First-principles data

monoclinic Ba₂CaNbO₆H (Cm) / r2SCAN / net magnetization: 0.00 μB/atom
monoclinic Pb₂Na₂O₃ (C2/c) / r2SCAN / E_f: -1.41 eV atom⁻¹